Calculated properties

transition-state theory with Eckart tunneling on PW6B95-D3(BJ)//ωB97X-D3(BJ) predicts that the gas-phase silylation Ru(EtCp)(dmpd) + SiH4 → Ru(SiH3)(dmpd) + EtCpH (EtCpH: 1-ethylcyclopentadiene, dmpd: 2,4-dimethylpentadienyl) (remark: not checked against measurements; in ωB97M-V at 300 °C it's limited by the products' separation, so only an upper bound; part of the path wasn't followed, so the barrier may be higher) has a log10 of the bimolecular rate constant in cm³/(molecule·s) at 100 °C (high-pressure limit) of -43.2, a log10 of the bimolecular rate constant in cm³/(molecule·s) at 200 °C (high-pressure limit) of -35.3, a log10 of the bimolecular rate constant in cm³/(molecule·s) at 300 °C (high-pressure limit) of -30.1 and a log10 of the bimolecular rate constant in cm³/(molecule·s) at 400 °C (high-pressure limit) of -26.5.
transition-state theory with Eckart tunneling on CCSD(T)//ωB97X-D3(BJ) gives H + SiCl(CH3)3 → H2 + SiCl(CH2)(CH3)2 (abstraction, gas phase) (remark: this method's rates of abstraction were about tenfold off measurements) a log10 of the bimolecular rate constant in cm³/(molecule·s) at 100 °C (high-pressure limit) of -15.8, a log10 of the bimolecular rate constant in cm³/(molecule·s) at 200 °C (high-pressure limit) of -14.7, a log10 of the bimolecular rate constant in cm³/(molecule·s) at 300 °C (high-pressure limit) of -14.0 and a log10 of the bimolecular rate constant in cm³/(molecule·s) at 400 °C (high-pressure limit) of -13.4.
transition-state theory with Eckart tunneling on ωB97M-V//ωB97X-D3(BJ) gives the gas-phase oxidative addition Ru(acac)2(CO) + HCl → RuH(acac)2Cl(CO) (acac: acetylacetonate) (remark: this method missed its lab check on rates; may be far slower at low pressure) a log10 of the bimolecular rate constant in cm³/(molecule·s) at 100 °C (high-pressure limit) of -21.6, a log10 of the bimolecular rate constant in cm³/(molecule·s) at 200 °C (high-pressure limit) of -19.9, a log10 of the bimolecular rate constant in cm³/(molecule·s) at 300 °C (high-pressure limit) of -18.7 and a log10 of the bimolecular rate constant in cm³/(molecule·s) at 400 °C (high-pressure limit) of -17.9.
transition-state theory with Eckart tunneling on PBE0-D3(BJ)//ωB97X-D3(BJ) gives the gas-phase abstraction Ru(dmbd)(CO)3 + OH → Ru(CH3C(CH2)C(CH2)CH2)(CO)3 + H2O (dmbd: 2,3-dimethylbutadiene) (remark: not checked against measurements) a log10 of the bimolecular rate constant in cm³/(molecule·s) at 100 °C (high-pressure limit) of -11.0, a log10 of the bimolecular rate constant in cm³/(molecule·s) at 200 °C (high-pressure limit) of -11.4, a log10 of the bimolecular rate constant in cm³/(molecule·s) at 300 °C (high-pressure limit) of -11.6 and a log10 of the bimolecular rate constant in cm³/(molecule·s) at 400 °C (high-pressure limit) of -11.8.
transition-state theory with Eckart tunneling on PW6B95-D3(BJ)//ωB97X-D3(BJ) gives the gas-phase reaction MoF6 + SiH3NHSiH3 → Mo(N(SiH3)2)F5 + HF (second reactant: a molecular model of an imide bridge; surface modeled: silicon nitride) (remark: not checked against measurements) a log10 of the bimolecular rate constant in cm³/(molecule·s) at 100 °C (high-pressure limit) of -27.0, a log10 of the bimolecular rate constant in cm³/(molecule·s) at 200 °C (high-pressure limit) of -24.6, a log10 of the bimolecular rate constant in cm³/(molecule·s) at 300 °C (high-pressure limit) of -22.9 and a log10 of the bimolecular rate constant in cm³/(molecule·s) at 400 °C (high-pressure limit) of -21.7.
transition-state theory with Eckart tunneling on r2SCAN-D4//ωB97X-D3(BJ) (ωB97X-V for some structures) gives the gas-phase reaction MoO2Br2 + SiH(NH2)3 → MoH(O)(OSi(NH2)3)Br2 (second reactant: a molecular model of a hydride on nitride; surface modeled: silicon nitride) (remark: not checked against measurements; another of the model's groups binds in the highest saddle, which may lie too low) a log10 of the bimolecular rate constant in cm³/(molecule·s) at 100 °C (high-pressure limit) of -18.4, a log10 of the bimolecular rate constant in cm³/(molecule·s) at 200 °C (high-pressure limit) of -18.0, a log10 of the bimolecular rate constant in cm³/(molecule·s) at 300 °C (high-pressure limit) of -17.7 and a log10 of the bimolecular rate constant in cm³/(molecule·s) at 400 °C (high-pressure limit) of -17.5.
transition-state theory with Eckart tunneling on ωB97M-V//ωB97X-D3(BJ) gives the gas-phase protolysis TiCpCl3 + HCOOH → Ti(HCOO)CpCl2 + HCl (remark: this method missed its lab check on rates) a log10 of the bimolecular rate constant in cm³/(molecule·s) at 100 °C (high-pressure limit) of -20.1, a log10 of the bimolecular rate constant in cm³/(molecule·s) at 200 °C (high-pressure limit) of -19.2, a log10 of the bimolecular rate constant in cm³/(molecule·s) at 300 °C (high-pressure limit) of -18.6 and a log10 of the bimolecular rate constant in cm³/(molecule·s) at 400 °C (high-pressure limit) of -18.2.
transition-state theory with Eckart tunneling on PBE0-D3(BJ)//ωB97X-D3(BJ) predicts that the bimolecular gas-phase exchange HfF4 + SiH2Cl2 → HfHF3 + SiHCl2F (remark: not checked against measurements) has a log10 of the bimolecular rate constant in cm³/(molecule·s) at 100 °C (high-pressure limit) of -24.6, a log10 of the bimolecular rate constant in cm³/(molecule·s) at 200 °C (high-pressure limit) of -22.5, a log10 of the bimolecular rate constant in cm³/(molecule·s) at 300 °C (high-pressure limit) of -21.2 and a log10 of the bimolecular rate constant in cm³/(molecule·s) at 400 °C (high-pressure limit) of -20.2.
transition-state theory with Eckart tunneling on PBE0-D3(BJ)//ωB97X-D3(BJ) gives the gas-phase reaction HfCpCl3 + Si(OH)(OSiH3)3 → Hf(OSi(OSiH3)3)Cl3 + CpH (second reactant: a molecular model of a lone silanol; surface modeled: silica) (remark: not checked against measurements; another of the model's groups binds in the highest saddle, which may lie too low) a log10 of the bimolecular rate constant in cm³/(molecule·s) at 100 °C (high-pressure limit) of -24.5, a log10 of the bimolecular rate constant in cm³/(molecule·s) at 200 °C (high-pressure limit) of -23.3, a log10 of the bimolecular rate constant in cm³/(molecule·s) at 300 °C (high-pressure limit) of -22.5 and a log10 of the bimolecular rate constant in cm³/(molecule·s) at 400 °C (high-pressure limit) of -21.8.
transition-state theory with Eckart tunneling on PBE0-D3(BJ)//ωB97X-D3(BJ) predicts that gas-phase abstraction from Al(CH3)2Cl by CH3 to form Al(CH3)2 and CH3Cl has a log10 of the bimolecular rate constant in cm³/(molecule·s) at 100 °C (high-pressure limit) of -31.2, a log10 of the bimolecular rate constant in cm³/(molecule·s) at 200 °C (high-pressure limit) of -27.3, a log10 of the bimolecular rate constant in cm³/(molecule·s) at 300 °C (high-pressure limit) of -24.7 and a log10 of the bimolecular rate constant in cm³/(molecule·s) at 400 °C (high-pressure limit) of -22.9.
transition-state theory with Eckart tunneling on PW6B95-D3(BJ)//ωB97X-D3(BJ) gives the gas-phase reaction HCl + cyclo[OSiH2OSiH2OSiH2] → HOSiH2OSiH2OSiH2Cl (second reactant: a molecular model of a siloxane ring of three Si; surface modeled: silica) (remark: not checked against measurements; part of the path wasn't followed, so the barrier may be higher) a log10 of the bimolecular rate constant in cm³/(molecule·s) at 100 °C (high-pressure limit) of -24.3, a log10 of the bimolecular rate constant in cm³/(molecule·s) at 200 °C (high-pressure limit) of -21.8, a log10 of the bimolecular rate constant in cm³/(molecule·s) at 300 °C (high-pressure limit) of -20.2 and a log10 of the bimolecular rate constant in cm³/(molecule·s) at 400 °C (high-pressure limit) of -19.0.
transition-state theory with Eckart tunneling on PW6B95-D3(BJ)//ωB97X-D3(BJ) predicts that the gas-phase reaction CoCp2 + Si(OH)(NH2)3 → Co(OSi(NH2)3)Cp + CpH (second reactant: a molecular model of a silanol on nitride; surface modeled: silicon nitride) (remark: not checked against measurements; another of the model's groups binds in the highest saddle, which may lie too low; needs a change of spin, so may be far slower) has a decadic logarithm of the limiting high-pressure rate constant k∞ in cm³ molecule⁻¹ s⁻¹ at 100 °C on the quartet potential energy surface of -22.8, a decadic logarithm of the limiting high-pressure rate constant k∞ in cm³ molecule⁻¹ s⁻¹ at 200 °C on the quartet potential energy surface of -21.2, a decadic logarithm of the limiting high-pressure rate constant k∞ in cm³ molecule⁻¹ s⁻¹ at 300 °C on the quartet potential energy surface of -20.1 and a decadic logarithm of the limiting high-pressure rate constant k∞ in cm³ molecule⁻¹ s⁻¹ at 400 °C on the quartet potential energy surface of -19.3.
transition-state theory with Eckart tunneling on PW6B95-D3(BJ)//ωB97X-D3(BJ) predicts that the gas-phase reaction RuO4 + Si(NH2)4 → RuO3(NHSi(NH2)3)(OH) (second reactant: a molecular model of an amino group; surface modeled: silicon nitride) (remark: not checked against measurements; spin-contaminated; part of the path wasn't followed, so the barrier may be higher) has a log10 of the bimolecular rate constant in cm³/(molecule·s) at 100 °C (high-pressure limit) of -30.5, a log10 of the bimolecular rate constant in cm³/(molecule·s) at 200 °C (high-pressure limit) of -27.0, a log10 of the bimolecular rate constant in cm³/(molecule·s) at 300 °C (high-pressure limit) of -24.7 and a log10 of the bimolecular rate constant in cm³/(molecule·s) at 400 °C (high-pressure limit) of -23.0.
transition-state theory with Eckart tunneling on r2SCAN-D4//ωB97X-D3(BJ) predicts that the gas-phase protolysis Rh(CH2CHCHCH2)Cp + HCOOH → Rh(CH2CHCHCH2)(HCOO) + CpH (remark: the same calculation in ωB97M-V missed its lab check on rates) has a log10 of the bimolecular rate constant in cm³/(molecule·s) at 100 °C (high-pressure limit) of -27.1, a log10 of the bimolecular rate constant in cm³/(molecule·s) at 200 °C (high-pressure limit) of -24.5, a log10 of the bimolecular rate constant in cm³/(molecule·s) at 300 °C (high-pressure limit) of -22.7 and a log10 of the bimolecular rate constant in cm³/(molecule·s) at 400 °C (high-pressure limit) of -21.5.
transition-state theory with Eckart tunneling on r2SCAN-D4//ωB97X-D3(BJ) predicts that the gas-phase oxidative addition Mo(CO)5 + CH3CH2I → Mo(C2H5)I(CO)5 (remark: the same calculation in ωB97M-V missed its lab check on rates; may be far slower at low pressure; backside and radical paths weren't searched) has a log10 of the bimolecular rate constant in cm³/(molecule·s) at 100 °C (high-pressure limit) of -22.6, a log10 of the bimolecular rate constant in cm³/(molecule·s) at 200 °C (high-pressure limit) of -21.0, a log10 of the bimolecular rate constant in cm³/(molecule·s) at 300 °C (high-pressure limit) of -19.9 and a log10 of the bimolecular rate constant in cm³/(molecule·s) at 400 °C (high-pressure limit) of -19.1.
transition-state theory with Eckart tunneling on ωB97M-V//ωB97X-D3(BJ) predicts that the gas-phase abstraction SiBr4 + CH3 → SiBr3 + CH3Br has a log10 of the bimolecular rate constant in cm³/(molecule·s) at 100 °C (high-pressure limit) of -25.2, a log10 of the bimolecular rate constant in cm³/(molecule·s) at 200 °C (high-pressure limit) of -22.6, a log10 of the bimolecular rate constant in cm³/(molecule·s) at 300 °C (high-pressure limit) of -20.8 and a log10 of the bimolecular rate constant in cm³/(molecule·s) at 400 °C (high-pressure limit) of -19.6.
transition-state theory with Eckart tunneling on CCSD(T)//ωB97X-D3(BJ) gives the formation of RhH3(CO)3 from RhH(CO)3 and H2 by gas-phase oxidative addition (remark: the same calculation in ωB97M-V missed its lab check on rates; a lower saddle may exist; overstated, as the saddle lies below the reactants; may be far slower at low pressure; its basis overbinds saddles with such heavy atoms, so the barrier is probably too low) a log10 of the bimolecular rate constant in cm³/(molecule·s) at 100 °C (high-pressure limit) of -12.7, a log10 of the bimolecular rate constant in cm³/(molecule·s) at 200 °C (high-pressure limit) of -12.6, a log10 of the bimolecular rate constant in cm³/(molecule·s) at 300 °C (high-pressure limit) of -12.5 and a log10 of the bimolecular rate constant in cm³/(molecule·s) at 400 °C (high-pressure limit) of -12.4.
transition-state theory with Eckart tunneling on ωB97M-V//ωB97X-D3(BJ) gives the gas-phase ligand exchange Rh(cod)Cp + AlCl3 → Rh(cod)Cl + AlCpCl2 (cod: 1,5-cyclooctadiene) (remark: not checked against measurements; in ωB97M-V at 300 °C it's limited by the products' separation, so only an upper bound; overstated, as the saddle lies below the reactants) a log10 of the bimolecular rate constant in cm³/(molecule·s) at 100 °C (high-pressure limit) of -26.3, a log10 of the bimolecular rate constant in cm³/(molecule·s) at 200 °C (high-pressure limit) of -22.4, a log10 of the bimolecular rate constant in cm³/(molecule·s) at 300 °C (high-pressure limit) of -19.8 and a log10 of the bimolecular rate constant in cm³/(molecule·s) at 400 °C (high-pressure limit) of -18.0.
transition-state theory with Eckart tunneling on CCSD(T)//ωB97X-D3(BJ) predicts that the gas-phase addition of H2 to WO2Cl2 to form WH(O)(OH)Cl2 (remark: not checked against measurements; may be far slower at low pressure; its basis overbinds saddles with such heavy atoms, so the barrier is probably too low) has a log10 of the bimolecular rate constant in cm³/(molecule·s) at 100 °C (high-pressure limit) of -33.1, a log10 of the bimolecular rate constant in cm³/(molecule·s) at 200 °C (high-pressure limit) of -28.9, a log10 of the bimolecular rate constant in cm³/(molecule·s) at 300 °C (high-pressure limit) of -25.9 and a log10 of the bimolecular rate constant in cm³/(molecule·s) at 400 °C (high-pressure limit) of -23.9.
transition-state theory with Eckart tunneling on ωB97M-V//ωB97X-D3(BJ) gives the gas-phase reaction MoOCl4 + C6H5OH → MoO(OC6H5)Cl3 + HCl (second reactant: a molecular model of a phenolic hydroxyl; surface modeled: an oxidised carbon mask, or a resist) (remark: not checked against measurements) a log10 of the bimolecular rate constant in cm³/(molecule·s) at 100 °C (high-pressure limit) of -17.3, a log10 of the bimolecular rate constant in cm³/(molecule·s) at 200 °C (high-pressure limit) of -16.9, a log10 of the bimolecular rate constant in cm³/(molecule·s) at 300 °C (high-pressure limit) of -16.7 and a log10 of the bimolecular rate constant in cm³/(molecule·s) at 400 °C (high-pressure limit) of -16.5.
transition-state theory with Eckart tunneling on PBE0-D3(BJ)//ωB97X-D3(BJ) gives the bimolecular gas-phase exchange Rh(CH2CHCH2)3 + SiH2Cl2 → RhH(CH2CHCH2)2 + SiHCl2CH2CHCH2 (remark: not checked against measurements; part of the path wasn't followed, so the barrier may be higher) a log10 of the bimolecular rate constant in cm³/(molecule·s) at 100 °C (high-pressure limit) of -24.8, a log10 of the bimolecular rate constant in cm³/(molecule·s) at 200 °C (high-pressure limit) of -22.8, a log10 of the bimolecular rate constant in cm³/(molecule·s) at 300 °C (high-pressure limit) of -21.5 and a log10 of the bimolecular rate constant in cm³/(molecule·s) at 400 °C (high-pressure limit) of -20.6.
transition-state theory with Eckart tunneling on PW6B95-D3(BJ)//ωB97X-D3(BJ) predicts that H + SiH(CH3)3 → H2 + SiH(CH2)(CH3)2 (abstraction, gas phase) has a log10 of the bimolecular rate constant in cm³/(molecule·s) at 100 °C (high-pressure limit) of -14.4, a log10 of the bimolecular rate constant in cm³/(molecule·s) at 200 °C (high-pressure limit) of -13.6, a log10 of the bimolecular rate constant in cm³/(molecule·s) at 300 °C (high-pressure limit) of -13.0 and a log10 of the bimolecular rate constant in cm³/(molecule·s) at 400 °C (high-pressure limit) of -12.6.
transition-state theory with Eckart tunneling on PW6B95-D3(BJ)//ωB97X-D3(BJ) predicts that the gas-phase oxidative addition WCp2 + CH4 → WH(CH3)Cp2 (remark: the same calculation in ωB97M-V missed its lab check on rates; needs a change of spin, so may be far slower; may be far slower at low pressure; a path in another spin may be far faster; strong spin-orbit coupling is left out) has a log10 of the HPL rate coefficient (cm³ molecule⁻¹ s⁻¹) on the triplet PES at 100 °C of -36.6, a log10 of the HPL rate coefficient (cm³ molecule⁻¹ s⁻¹) on the triplet PES at 200 °C of -31.5, a log10 of the HPL rate coefficient (cm³ molecule⁻¹ s⁻¹) on the triplet PES at 300 °C of -28.1 and a log10 of the HPL rate coefficient (cm³ molecule⁻¹ s⁻¹) on the triplet PES at 400 °C of -25.7.
transition-state theory with Eckart tunneling on r2SCAN-D4//ωB97X-D3(BJ) gives the gas-phase ligand exchange WH2Cp2 + SiH2Cl2 → WHCp2Cl + SiH3Cl (remark: not checked against measurements) a log10 of the bimolecular rate constant in cm³/(molecule·s) at 100 °C (high-pressure limit) of -33.9, a log10 of the bimolecular rate constant in cm³/(molecule·s) at 200 °C (high-pressure limit) of -29.8, a log10 of the bimolecular rate constant in cm³/(molecule·s) at 300 °C (high-pressure limit) of -27.1 and a log10 of the bimolecular rate constant in cm³/(molecule·s) at 400 °C (high-pressure limit) of -25.2.
transition-state theory with Eckart tunneling on CCSD(T)//ωB97X-D3(BJ) predicts that the gas-phase protolysis SiH2Cl2 + CH3OH → SiHCl2OCH3 + H2 (remark: the same calculation in ωB97M-V missed its lab check on rates) has a log10 of the bimolecular rate constant in cm³/(molecule·s) at 100 °C (high-pressure limit) of -30.5, a log10 of the bimolecular rate constant in cm³/(molecule·s) at 200 °C (high-pressure limit) of -27.2, a log10 of the bimolecular rate constant in cm³/(molecule·s) at 300 °C (high-pressure limit) of -24.9 and a log10 of the bimolecular rate constant in cm³/(molecule·s) at 400 °C (high-pressure limit) of -23.3.
transition-state theory with Eckart tunneling on PW6B95-D3(BJ)//ωB97X-D3(BJ) predicts that the gas-phase reaction Ru(EtCp)(dmpd) + Si(NH2)4 → Ru(NHSi(NH2)3)(EtCp) + Hdmpd (second reactant: a molecular model of an amino group; surface modeled: silicon nitride; Hdmpd: 2,4-dimethyl-1,3-pentadiene, dmpd: 2,4-dimethylpentadienyl) (remark: not checked against measurements) has a log10 of the bimolecular rate constant in cm³/(molecule·s) at 100 °C (high-pressure limit) of -30.2, a log10 of the bimolecular rate constant in cm³/(molecule·s) at 200 °C (high-pressure limit) of -27.2, a log10 of the bimolecular rate constant in cm³/(molecule·s) at 300 °C (high-pressure limit) of -25.2 and a log10 of the bimolecular rate constant in cm³/(molecule·s) at 400 °C (high-pressure limit) of -23.8.
transition-state theory with Eckart tunneling on PBE0-D3(BJ)//ωB97X-D3(BJ) predicts that the gas-phase ligand exchange MoH2Cp2 + Al(C2H5)3 → MoH(C2H5)Cp2 + AlH(C2H5)2 (remark: not checked against measurements) has a log10 of the bimolecular rate constant in cm³/(molecule·s) at 100 °C (high-pressure limit) of -35.9, a log10 of the bimolecular rate constant in cm³/(molecule·s) at 200 °C (high-pressure limit) of -31.8, a log10 of the bimolecular rate constant in cm³/(molecule·s) at 300 °C (high-pressure limit) of -29.0 and a log10 of the bimolecular rate constant in cm³/(molecule·s) at 400 °C (high-pressure limit) of -27.0.
transition-state theory with Eckart tunneling on PBE0-D3(BJ)//ωB97X-D3(BJ) gives the gas-phase protolysis Ir(acac)(cod) + N2H4 → Ir(NH2NH)(cod) + Hacac (Hacac: acetylacetone (enol), acac: acetylacetonate, cod: 1,5-cyclooctadiene) (remark: the same calculation in ωB97M-V missed its lab check on rates) a log10 of the bimolecular rate constant in cm³/(molecule·s) at 100 °C (high-pressure limit) of -24.4, a log10 of the bimolecular rate constant in cm³/(molecule·s) at 200 °C (high-pressure limit) of -22.3, a log10 of the bimolecular rate constant in cm³/(molecule·s) at 300 °C (high-pressure limit) of -20.9 and a log10 of the bimolecular rate constant in cm³/(molecule·s) at 400 °C (high-pressure limit) of -19.9.
transition-state theory with Eckart tunneling on PBE0-D3(BJ)//ωB97X-D3(BJ) gives the bimolecular gas-phase exchange TiCl4 + SiH2Cl2 → TiHCl3 + SiHCl3 (remark: not checked against measurements; part of the path wasn't followed, so the barrier may be higher) a log10 of the bimolecular rate constant in cm³/(molecule·s) at 100 °C (high-pressure limit) of -28.5, a log10 of the bimolecular rate constant in cm³/(molecule·s) at 200 °C (high-pressure limit) of -25.6, a log10 of the bimolecular rate constant in cm³/(molecule·s) at 300 °C (high-pressure limit) of -23.7 and a log10 of the bimolecular rate constant in cm³/(molecule·s) at 400 °C (high-pressure limit) of -22.3.
transition-state theory with Eckart tunneling on r2SCAN-D4//ωB97X-D3(BJ) gives the gas-phase reaction MoOF4 + cyclo[NHSiH2NHSiH2] → Mo(cyclo[NSiH2NHSiH2])(OH)F4 (second reactant: a molecular model of a silazane ring of two Si; surface modeled: silicon nitride) (remark: not checked against measurements; a structure keeps a stray imaginary mode) a log10 of the bimolecular rate constant in cm³/(molecule·s) at 100 °C (high-pressure limit) of -30.6, a log10 of the bimolecular rate constant in cm³/(molecule·s) at 200 °C (high-pressure limit) of -27.4, a log10 of the bimolecular rate constant in cm³/(molecule·s) at 300 °C (high-pressure limit) of -25.2 and a log10 of the bimolecular rate constant in cm³/(molecule·s) at 400 °C (high-pressure limit) of -23.7.
transition-state theory with Eckart tunneling on PBE0-D3(BJ)//ωB97X-D3(BJ) predicts that the gas-phase abstraction MoH2Cp2 + OH → MoHCp2 + H2O (remark: not checked against measurements; overstated, as the saddle lies below the reactants) has a log10 of the bimolecular rate constant in cm³/(molecule·s) at 100 °C (high-pressure limit) of -9.4, a log10 of the bimolecular rate constant in cm³/(molecule·s) at 200 °C (high-pressure limit) of -9.7, a log10 of the bimolecular rate constant in cm³/(molecule·s) at 300 °C (high-pressure limit) of -10.1 and a log10 of the bimolecular rate constant in cm³/(molecule·s) at 400 °C (high-pressure limit) of -10.4.
transition-state theory with Eckart tunneling on r2SCAN-D4//ωB97X-D3(BJ) gives the bimolecular gas-phase exchange SiF4 + AlH(CH3)2 → SiHF3 + Al(CH3)2F (remark: not checked against measurements; overstated, as the saddle lies below the reactants) a log10 of the bimolecular rate constant in cm³/(molecule·s) at 100 °C (high-pressure limit) of -11.7, a log10 of the bimolecular rate constant in cm³/(molecule·s) at 200 °C (high-pressure limit) of -12.3, a log10 of the bimolecular rate constant in cm³/(molecule·s) at 300 °C (high-pressure limit) of -12.6 and a log10 of the bimolecular rate constant in cm³/(molecule·s) at 400 °C (high-pressure limit) of -12.8.